Task: estimate the DFT (PBEsol) result for W_Nb in lithium scandium niobium oxide LiSc2NbO6 (R3, No. 146) (sublattice concentration 1/4).
Answer: net spin moment of the cell 1 μB

Task: estimate the BEEF-vdW result for Zn_Mn in calcium manganese nickel oxide Ca3MnNiO6 (R-3c, No. 167) (sublattice concentration 1/4) (remark: not the ground state).
Answer: net spin moment of the cell 19 μB and largest spin moment on one atom 2.699 μB

Q: What does TASK give for Cr substituting for Si in Si2CN4 (Pc) (1 in 8)?
A: The net spin moment of the cell is 2.002 μB and the largest spin moment on one atom is 2.096 μB.

Q: What does optB86b-vdW give for Zr substituting for Ba in BaNiO3 (P63mc) (1 in 6)?
A: The net spin moment of the cell is 1.999 μB and the largest spin moment on one atom is 0.455 μB.

Task: estimate the mBEEF result for neutral Sr_i in strontium ruthenium aluminum oxide SrRuAlO6 (P312, No. 149) (27 atoms per supercell).
Answer: net spin moment of the cell 5.002 μB and largest spin moment on one atom 1.169 μB

Q: What does rVV10 give for Re_Mn in potassium manganese hydride K2MnH6 (Fm-3m, No. 225) (sublattice concentration 1/4)?
A: The net spin moment of the cell is 10 μB and the largest spin moment on one atom is 3.004 μB.

Q: What does DFT (PBEsol) give for neutral V_Ga (site 1 of 2) in yttrium indium gallium nitride Y3In3Ga2N8 (Pm, No. 6) (32 atoms per supercell)?
A: The net spin moment of the cell is 1 μB and the largest spin moment on one atom is 0.539 μB.

Q: What does r2SCAN+D4 give for neutral V_Sb (site 1 of 4) in indium gallium antimonide InGa3Sb4 (Pm, No. 6) (32 atoms per supercell) (remark: doubtful: the moment doesn't fit the electron count, so bands are partly filled on this k-mesh)?
A: The net spin moment of the cell is 0.684 μB and the largest spin moment on one atom is 0.140 μB.

Q: What does hybrid DFT (HSE06) give for Re_Pd in Pd (12.5% Re substitution) (remark: doubtful)?
A: The net spin moment of the cell is 2.034 μB.

Q: What does DFT (r2SCAN) give for neutral V_P in In2Ga4PSb5 (P3m1, No. 156) (48 atoms per supercell) (remark: doubtful: the moment doesn't fit the electron count, so bands are partly filled on this k-mesh)?
A: The net spin moment of the cell is 0.771 μB and the largest spin moment on one atom is 0.083 μB.

Q: What does r2SCAN+D3(BJ) give for Cr_Mn in manganese cobalt oxide MnCoO4 (C2/m, No. 12) (sublattice concentration 1/6)?
A: The net spin moment of the cell is 23 μB and the largest spin moment on one atom is 2.679 μB.

Q: What does DFT (r2SCAN) give for neutral Si_Fe (site 1 of 2) in lanthanum iron silicide LaFe2Si (R3m, No. 160) (32 atoms per supercell) (remark: doubtful)?
A: The net spin moment of the cell is 28.78 μB.

Q: What does DFT (LDA) give for In_Sn in a sheet of tin oxide SnO2 (sublattice concentration 1/12)?
A: The net spin moment of the cell is 1 μB and the largest spin moment on one atom is 0.110 μB.

Q: What does r2SCAN+D3(BJ) give for neutral V_As (next to 1 Ga and 3 In) in In6GaP4As3 (Cm, No. 8) (42 atoms per supercell) (remark: doubtful: the moment doesn't fit the electron count, so bands are partly filled on this k-mesh)?
A: The net spin moment of the cell is 0.875 μB and the largest spin moment on one atom is 0.094 μB.

Task: estimate the BEEF-vdW result for neutral Li_i in beryllium cadmium zinc sulfide Be3CdZn3S7 (R3m, No. 160) (42 atoms per supercell) (remark: doubtful).
Answer: net spin moment of the cell 0.115 μB and largest spin moment on one atom 0.017 μB

Task: estimate the DFT (PBEsol) result for neutral V_Zn (site 1 of 2) in potassium zinc oxide K2Zn3O4 (C2/c, No. 15) (36 atoms per supercell) (remark: doubtful: the moment doesn't fit the electron count, so bands are partly filled on this k-mesh).
Answer: net spin moment of the cell 1.691 μB and largest spin moment on one atom 0.162 μB